Simulation summary

compound	space group	method	result
platinum germanide (Pt₃Ge₄)	No. 12	DFT-r2SCAN	mean net atomic charge of Pt from Bader analysis -0.74 e; mean net atomic charge of Ge from Bader analysis 0.55 e
Co-Ir compound Co₅Ir	No. 12	DFT-r2SCAN	C44 156 GPa; C55 91.9 GPa; C66 153 GPa; C15 43.2 GPa; C25 -2.8 GPa; C35 -45.8 GPa
K₃HSe	No. 221	DFT-HSE06	calculated band gap Eg 3.98 eV
AgHgRhF6	P-31c	DFT-r2SCAN	conduction-band effective mass 0.71 m_0